DFT results

1. AgInGa5 (#123), biaxial ε∥ = -2.4%, (110) plane: r2SCAN+SOC average volume per atom 19.6 A^3/atom
2. Sr3Sc2Cu2O5Se2 (I4/mmm): SevenNet-l3i5 (machine-learned potential) average volume per atom 16.4 A^3/atom
3. SbGaO2Se (P4mm), +1.5% biaxial strain in the (001) plane: MACE-MPA-0 (machine-learned potential) average volume per atom 17.4 A^3/atom
4. In7GaAs4Bi4 (#6): r²SCAN average volume per atom 32.5 A^3/atom
5. NbS2 (P63/mmc), -1% uniaxial strain along [11-20]: GFN1-xTB (tight binding) (remark: doubtful: it relaxed to a cell whose proportions differ from the given one's by over 8%) average volume per atom 15.4 A^3/atom
6. Ag5Li3 (#123), biaxial ε∥ = -1%, (110) plane: optB88-vdW average volume per atom 17.4 A^3/atom
7. Ga2AlBP3Sb (#156), biaxial ε∥ = -0.75%, (0001) plane: r²SCAN average volume per atom 19.8 A^3/atom
8. PtPd3Ge4 (Pm): r²SCAN average volume per atom 16.2 A^3/atom